Calculated properties

DFT (r2SCAN) gives tetragonal Sb4AlP4As in I-4m2, No. 119 (in the In4AlP4As lattice) a wavenumber of the lowest-lying optical phonon at the Brillouin zone centre (negative if imaginary) of -103.6 cm^-1.